First-principles data

crystal & symmetry & system & functional & result \\
\hline
Au₃SBr & R3m & - & HSE06 & calculated minimum direct energy gap 2.91 eV \\
Cs2CuAs & Cmcm & - & r2SCAN & formation energy from the elements -0.43 eV/atom \\
MgBeF₄ & I4̄ & - & r2SCAN+rVV10 & cell volume per atom 17.6 Å3/atom \\
RbKPdO₂ & Imm2 & - & r2SCAN+rVV10 & cell volume per atom 16.7 Å3/atom \\
Gd₂OS₂ & P2₁/c & - & r2SCAN+rVV10 & maximum local magnetic moment 6.86 μB; net magnetization 0.00 T; magnetic energy difference ΔE = E_other − E_FM (lowest-energy other order) -4 meV per magnetic atom \\
Hf₄Ta₂O₁₃ & P1 & - & HSE06 & calculated band gap 4.84 eV \\
CeCo₂B₆ & Immm & - & PBE & formation energy from the elements -0.51 eV/atom \\
LiClO₄·H₂O & P1 & - & G0W0@r2SCAN, before the exciton & calculated fundamental gap from G0W0 without electron–hole interaction 10.09 eV \\
BaCoSiO₄ & Pm & - & r2SCAN+U & cell volume per atom 15.1 Å3/atom \\
Tl₂Pb₂Se₃ & R3̄m & without spin polarization & r2SCAN+rVV10 & cell volume per atom 30.0 Å3/atom \\
TiCo3B2 & R-3m & - & PBE & volumetric mass density 7.10 g/cm^3; formation energy with respect to competing phases 9 meV/atom; cohesive energy (E_coh) 6.01 eV/atom; density of states at the Fermi energy 0.58 per eV per atom \\
Gd₃HgN & Pm3̄m & - & r2SCAN & cell volume per atom 22.8 Å3/atom \\